Calculated properties

When Sc2Cd2O5 (R3m) is calculated with MACE-MPA-0 (machine-learned potential), the C44 is 18.57 GPa, the νH is 0.391, the polycrystalline longitudinal elastic wave velocity vl is 5.663 km/s, the isotropic aggregate VS is 2.400 km/s and the elastic Debye temperature θD is 332.7 K.
We ran MACE-MPA-0 (machine-learned potential) on TlV2 (I4/mmm) and found that its C44 is 58.79 GPa, its νH is 0.321, its polycrystalline longitudinal elastic wave velocity vl is 4.263 km/s, its isotropic aggregate VS is 2.188 km/s and its elastic Debye temperature θD is 287.6 K.
We ran HSE06 on CuCo2Nb (Fm-3m) (remark: doubtful: a missing or small moment may come from starting with too little spin, or none) and found that its C44 is 138.1 GPa.
We ran PET-OMat-S (machine-learned potential) on CaMg2P2 (P-3m1) and found that its C44 is 43.42 GPa, its νH is 0.212, its polycrystalline longitudinal elastic wave velocity vl is 6.934 km/s, its isotropic aggregate VS is 4.194 km/s and its elastic Debye temperature θD is 494.1 K.